DFT results

| Crystal | Case | Theory | Remark | Result |
|---|---|---|---|---|
| AbA BcB-stacked WSe2 bilayer at 0° twist | anion sites in capitals, lowest plane first, at a biaxial strain of +4% | HSE06 on r2SCAN+rVV10 geometries | not checked against measurements | E_VBM(Γ) − E_vac (top side) -5.240 eV; proportion of the valence-band-edge state localised in layer 1 from the bottom 45 %; proportion of the valence-band-edge state localised in layer 2 from the bottom 55 %; conduction band minimum at K relative to the top vacuum level -4.214 eV; fraction of the CBM probability density in layer 1 from the bottom 100 %; fraction of the CBM probability density in layer 2 from the bottom 0.00 % |
| monolayer H-MoTe2 on a polar monolayer of α-In2Se3 | 2×2 on √3×√3 cells, rotated by 30°, the polar layer strained to fit, the polar layer's dipole away from H-MoTe2, which lies on its sixfold side | optB86b-vdW | not checked against measurements; rough, as the gap is nearly or fully closed | VBM relative to the vacuum level above -5.045 eV; conduction-band minimum (CBM) measured from the upper-surface vacuum level -5.070 eV |
| a 4-layer stack of H-MoTe2 in AbA BcB CaC AbA stacking | sites lettered from the bottom, anions in capitals | HSE06 on r2SCAN+rVV10 geometries | not checked against measurements | VBM at K relative to the vacuum level above -5.208 eV; proportion of the valence-band-edge state localised in layer 1 from the bottom 0.00 %; proportion of the valence-band-edge state localised in layer 2 from the bottom 0.00 %; proportion of the valence-band-edge state localised in layer 3 from the bottom 1 %; proportion of the valence-band-edge state localised in layer 4 from the bottom 99 %; conduction band edge at a fraction 0.60 of the path from Γ to K with respect to the vacuum level above the slab -3.871 eV |
| a 5-layer stack of MoS2 in AbA BcB AbA BaB AcA stacking | sites lettered from the bottom, anions in capitals | rev-vdW-DF2 | not checked against measurements | VBM relative to the vacuum level above -5.572 eV; conduction-band minimum (CBM) measured from the upper-surface vacuum level -4.634 eV |
| a 4-layer stack of InSe in AbbA BccB CaaC AbbA stacking | sites lettered from the bottom, anions in capitals | LDA | not checked against measurements | VBM relative to the vacuum level above -5.555 eV; conduction-band minimum (CBM) measured from the upper-surface vacuum level -4.884 eV |
| PtS2 monolayer on a polar CuInP2S6 monolayer | polar layer strained into a √3×√3 on 1×1 coincidence cell at 30° rotation, its side without copper facing PtS2 and its dipole pointing the opposite way | rev-vdW-DF2 with spin-orbit coupling | not checked against measurements | valence band maximum relative to the vacuum above (at 0.67 of the way from Γ to M in the supercell's folded zone) -6.337 eV; proportion of the valence-band-edge state localised in layer 1 from the bottom 13 %; proportion of the valence-band-edge state localised in layer 2 from the bottom 87 %; conduction band minimum at the supercell Γ point relative to the vacuum level above -5.084 eV; fraction of the CBM probability density in layer 1 from the bottom 97 %; fraction of the CBM probability density in layer 2 from the bottom 3 % |
| 4-layer WS2 slab with stacking order AbA-CaC-AbA-BcB | sites labeled bottom to top, uppercase for anions and lowercase for cations | rev-vdW-DF2 with spin-orbit coupling | not checked against measurements | E_VBM(Γ) − E_vac (top side) -5.448 eV; proportion of the valence-band-edge state localised in layer 1 from the bottom 7 %; proportion of the valence-band-edge state localised in layer 2 from the bottom 30 %; proportion of the valence-band-edge state localised in layer 3 from the bottom 46 %; proportion of the valence-band-edge state localised in layer 4 from the bottom 17 %; conduction band edge at a fraction 0.53 of the path from Γ to K with respect to the vacuum level above the slab -4.457 eV |
| a bilayer of MoSSe (S-Mo-Se from the bottom) on WSe2 in AbA CbC stacking | sites lettered from the bottom, anions in capitals, strained to a common lattice | r2SCAN+rVV10 | not checked against measurements | VBM at K relative to the vacuum level above -4.695 eV; proportion of the valence-band-edge state localised in layer 1 from the bottom 100 %; proportion of the valence-band-edge state localised in layer 2 from the bottom 0.00 %; conduction band minimum at K relative to the top vacuum level -4.003 eV; fraction of the CBM probability density in layer 1 from the bottom 0.00 %; fraction of the CBM probability density in layer 2 from the bottom 100 % |
| 5-layer stack of BN in Ab Ca Ab Ba Ac stacking | sites labeled bottom to top, uppercase for anions and lowercase for cations | optB86b-vdW | not checked against measurements | VBM relative to the vacuum level above -5.768 eV; conduction-band minimum (CBM) measured from the upper-surface vacuum level -1.593 eV |
| a bilayer of WSSe (Se-W-S from the bottom) on MoSSe (S-Mo-Se from the bottom) in AbA BaB stacking | sites lettered from the bottom, anions in capitals, strained to a common lattice | HSE06 on r2SCAN+rVV10 geometries | not checked against measurements | E_VBM(Γ) − E_vac (top side) -6.114 eV; proportion of the valence-band-edge state localised in layer 1 from the bottom 30 %; proportion of the valence-band-edge state localised in layer 2 from the bottom 70 %; conduction band minimum at K relative to the top vacuum level -4.352 eV; fraction of the CBM probability density in layer 1 from the bottom 100 %; fraction of the CBM probability density in layer 2 from the bottom 0.00 % |
| stack of α-In2Se3-type In2S3 (fourfold side down), α-In2Se3-type In2S3 (fourfold side down) and α-In2Se3-type In2S3 (fourfold side up) (bottom to top) in AbBcA BaAcB AcBbA stacking | sites labeled bottom to top, uppercase for anions and lowercase for cations | rev-vdW-DF2 with spin-orbit coupling | not checked against measurements; rough, as the gap is nearly or fully closed | valence band edge E_v relative to the upper vacuum level (at fractional position 0.41 along the line from Γ to K) -5.557 eV; proportion of the valence-band-edge state localised in layer 1 from the bottom 0.00 %; proportion of the valence-band-edge state localised in layer 2 from the bottom 54 %; proportion of the valence-band-edge state localised in layer 3 from the bottom 46 %; E_C(Γ) − E_vac,top -5.645 eV; fraction of the CBM probability density in layer 1 from the bottom 88 % |
| H-WSTe/MoSe2 van der Waals bilayer (AbA BaB, upper layer ordered S-W-Te from the interface) | registry given bottom first, anions in caps, strained to a shared lattice constant a | optB86b-vdW | not checked against measurements | VBM relative to the vacuum level above -3.881 eV; conduction-band minimum (CBM) measured from the upper-surface vacuum level -3.226 eV |
| α-In2Se3/α-In2Se3 bilayer (top layer fourfold side up, bottom layer fourfold side down, stacking AbBcA BaCcB) | anion sites in capitals, lowest plane first, at a biaxial strain of +4% | rev-vdW-DF2 with spin-orbit coupling | not checked against measurements; rough, as the gap is nearly or fully closed | valence band edge E_v relative to the upper vacuum level (at fractional position 0.48 along the line from Γ to K) -5.213 eV; proportion of the valence-band-edge state localised in layer 1 from the bottom 51 %; proportion of the valence-band-edge state localised in layer 2 from the bottom 49 %; E_C(Γ) − E_vac,top -5.171 eV; fraction of the CBM probability density in layer 1 from the bottom 51 %; fraction of the CBM probability density in layer 2 from the bottom 49 % |